[DFT-r2SCAN] low-density amorphous structure of InGaZnO₄ at 4.75 grams per cubic centimetre, O atom (bonded to 1 In, 1 Ga and 1 Zn; 3.54 Å from the defect) at interstitial H (charge -1; as H on metal; nearest metals Ga at 1.6 Å, Zn at 2.1 Å, Ga at 3.2 Å, Zn at 3.4 Å and In at 3.7 Å) (remark: not checked against measurements; a learned potential made the glass; usually not the lowest form at this charge; without the cell's charged background, about 0.2 eV higher per unit of positive charge; with the core hole its sign may differ): initial-state O 1s binding-energy shift (relative to its element's mean in the defect-free film) = -0.19 eV, initial-state O 1s binding-energy shift (relative to the same atom without the defect) = -0.03 eV
[DFT-r2SCAN] amorphous In-Ga oxide (In:Ga = 3:1), O atom (bonded to 2 In and 1 Ga; to 3 In and 1 Ga without the defect; 2.82 Å from the defect) at an O vacancy holding one H (charge +1; as H on metal; the missing O was bonded to 1 In and 2 Ga; nearest metals Ga at 1.8 Å, Ga at 2.2 Å, In at 2.3 Å, In at 3.2 Å and Ga at 3.2 Å) (remark: not checked against measurements; a learned potential made the glass; without the cell's charged background, about 0.2 eV higher per unit of positive charge; with the core hole its sign may differ): initial-state O 1s binding-energy shift (relative to its element's mean in the defect-free film) = 0.42 eV, initial-state O 1s binding-energy shift (relative to the same atom without the defect) = -0.03 eV
[DFT-r2SCAN] amorphous In-Ga-Zn oxide (In:Ga:Zn = 4:2:3), O atom (bonded to 2 In, 1 Ga and 1 Zn; 3.57 Å from the defect) at interstitial H (charge -1; as a hydroxyl; nearest metals In at 2.4 Å, In at 2.5 Å, Ga at 2.9 Å, Ga at 2.9 Å and In at 3.1 Å) (remark: not checked against measurements; a learned potential made the glass; it may ionize in a larger cell; metals trap two of the electrons, and in HSE06 such forms are almost never as stable as charge +1; includes a lasting rearrangement of the glass; without the cell's charged background, about 0.2 eV higher per unit of positive charge; with the core hole its sign may differ): initial-state O 1s binding-energy shift (relative to its element's mean in the defect-free film) = 0.27 eV, initial-state O 1s binding-energy shift (relative to the same atom without the defect) = 0.15 eV
[DFT-r2SCAN] amorphous multicomponent oxide with In, Ga and Zn cations in a mole ratio of 1:3:6, O atom (bonded to 2 Ga and 2 Zn; to 1 Ga and 2 Zn without the defect; 2.74 Å from the defect) at interstitial H (charge -1; as H on metal; nearest metals Zn at 1.6 Å, Zn at 1.7 Å, Zn at 2.7 Å, Zn at 3.0 Å and Zn at 3.0 Å) (remark: not checked against measurements; a learned potential made the glass; usually not the lowest form at this charge; without the cell's charged background, about 0.2 eV higher per unit of positive charge; with the core hole its sign may differ): initial-state O 1s binding-energy shift (relative to its element's mean in the defect-free film) = -0.23 eV, initial-state O 1s binding-energy shift (relative to the same atom without the defect) = -0.15 eV